DFT results

Task: estimate the BEEF-vdW result for the (11-20) surface of NiSnBi (R-3m) (8.5 Å film).
Answer: electron work function 4.5 eV

Q: What does r²SCAN give for the (11$\bar{2}$0) surface of Hf1 N4 Nb2 V1 (P3m1, #156) (4.4 Å thick)?
A: The electron work function is 3.9 eV.

Task: estimate the HSE06 result for the (110) surface of Ir1 Ta1 (P4/mmm, #123) (6.0 Å thick).
Answer: electron work function 4.8 eV

Q: What does r²SCAN give for a (010) film of In6 Mg5 Sr1 (film thickness ca. 7 Å, Miller indices {110} in the underlying tetragonal lattice, Al substitution at the outermost In positions)?
A: The electron work function is 3.8 eV.